Computed values

Calculations on Ti5B4C3 (Cmmm) with DFT (r2SCAN) yield a D_calc of 4.82 g/cc, an energy relative to competing phases of 189 meV per atom, a cohesive energy Ec of 6.78 eV atom⁻¹ and a D(EF) of 0.25 per eV per atom.